Calculated properties

We ran r²SCAN+rVV10 on a normally bonded Si-Si pair near the interface between SiO₂ and the (001) face of Si₀.₅Ge₀.₅ constrained to the Si in-plane lattice parameter (1.6 Å into the Si0.5Ge0.5 from interface 1, total charge 0, reaction: Si-Si + HCl → Si-Cl + H-Si) (remark: one path at one site in one model; not checked against measurements) and found that its reaction energy (final less initial state) is 0.50 eV.
When an N vacancy close to the Si₃N₄/Al₀.₂₅Ga₀.₇₅N interface for the two polar orientations of Al₀.₂₅Ga₀.₇₅N (0.8 Å into the Al0.25Ga0.75N from interface 2, the N face, (000-1), of Al0.25Ga0.75N against Si3N4, total charge +1, reaction: the N vacancy + H2 → 2 H on its cations) is calculated with hybrid DFT (HSE06) (remark: one path at one site in one model; the start was held apart, and is no minimum; the H2 is bound to the site; the path dips below its end; not checked against measurements), the reaction energy (final less initial state) is -1.29 eV.
We ran DFT (r2SCAN) on a Ga dangling bond (backed by three N) near the interface of SiO2 on the polar faces of Al0.25Ga0.75N (0.6 Å into the Al0.25Ga0.75N from interface 1, the metal face, (0001), of Al0.25Ga0.75N against SiO2, total charge 0, reaction: among the atoms of Ga-H + HF, a step that breaks Ga-H and O-H and forms Al-F, Ga-O, Ga-O and H-H) (remark: one path at one site in one model; may include a change elsewhere in the stack; not checked against measurements) and found that its reaction energy (final less initial state) is 0.49 eV.
When a Ge dangling bond (backed by three Ge) near the interface of SiO2 on Ge(001) (1.1 Å into the Ge from interface 2, total charge 0, reaction: Ge• + HF → Ge-F + H) is calculated with hybrid DFT (HSE06) (remark: one path at one site in one model; not checked against measurements), the reaction energy (final less initial state) is 1.87 eV.
When a regular Si-O bond near the interface of HfO₂/SiO₂ on Si₀.₇₅Ge₀.₂₅(001) strained to Si (0.5 Å into the amorphous SiO2 from interface 1, the upper (001) face of Si0.75Ge0.25 against SiO2, total charge 0, reaction: Si-O + NH3 → Si-NH2 + H-O) is calculated with HISS (remark: one path at one site in one model; the molecule starts bonded to another atom; may include a change elsewhere in the stack; the products have a lower arrangement; not checked against measurements), the reaction energy (final less initial state) is 2.44 eV.
When a dangling bond on an As atom bonded to two Ga and one Al, close to the interface of As-terminated GaAs(001) with Al₂O₃ (1.0 Å into the GaAs from interface 2, the lower As-terminated (001) face of GaAs against Al2O3, total charge -1, reaction: As-H + H in a bond of the channel → bare As + H2) is calculated with DFT (r2SCAN) (remark: one path at one site in one model; the bonds that change differ from those named; not checked against measurements), the reaction energy (final less initial state) is -0.09 eV.
We ran hybrid DFT (HSE06) on SiO₂/Si(001) interface with a nearby oxygen vacancy (0.1 Å into the Si from interface 1, total charge +1, reaction: Si-H-Si → Si-Si + H on a nearby anion) (remark: one path at one site in one model; the products have a lower arrangement; not checked against measurements) and found that its reaction energy (final less initial state) is 0.64 eV.
We ran hybrid DFT (HSE06) on unsaturated Si bond on an Si atom bonded to one Ge, one O and one Si near the interface of HfO₂/SiO₂ on Si₀.₅Ge₀.₅(001) with the in-plane lattice constant of Si (0.7 Å into the Si0.5Ge0.5 from interface 1, the upper (001) face of Si0.5Ge0.5 against SiO2, total charge 0, reaction: among the atoms of Si• + H2S, a step that breaks Ge-Si, Hf-S and S-H and forms Si-H and Si-S) (remark: one path at one site in one model; not checked against measurements) and found that its reaction energy (final less initial state) is 0.11 eV.
We ran hybrid DFT (HSE06) on an O vacancy close to the SiO₂/GaN interface for the two polar orientations of GaN (3.0 Å into the amorphous SiO2 from interface 1, the Ga face, (0001), of GaN against SiO2, total charge 0, reaction: among the atoms of Si-Si + a free H atom, a step that breaks Ga-O and forms Si-H) (remark: one path at one site in one model; the start was held apart, and is no minimum; not checked against measurements) and found that its reaction energy (final less initial state) is -0.65 eV.
We ran hybrid DFT (HSE06) on a regular Ge-O bond near the interface of GeO2 on Ge(001) (1.4 Å into the amorphous GeO2 from interface 1, total charge 0, reaction: among the atoms of Ge-O + H2O, a step that breaks Ge-O and O-H and forms Ge-O and O-H) (remark: one path at one site in one model; not checked against measurements) and found that its reaction energy (final less initial state) is 0.30 eV.